Computed values

Tl3La2NdSe6 (C2/m); r2SCAN+rVV10; mean Bader basin volume (Tl) 31.8 Å³; mean Bader basin volume (La) 22.2 Å³; mean Bader basin volume (Nd) 20.2 Å³; mean Bader basin volume (Se) 35.8 Å³